{"compound": "FePd2Ni5", "space_group": "I4/mmm", "system": "(100) surface, 3.6 Å film", "method": "EAM (force field)", "surface energy [J/m2]": 1.73}